crystal	symmetry	system	functional	density of states within about 0.4 eV of the Fermi energy [states/eV per atom]
Al₃Ag₂La	P6/mmm, no. 191	neutral silver vacancy, 36 atoms/cell	r2SCAN+SOC	0.307